Simulation summary

Formula  Space group  System  Functional  Surface energy per unit area [J m⁻²]
Ti2SiGe  C2/m  (010) surface, 9.1 Å film  GGA-PBEsol  1.78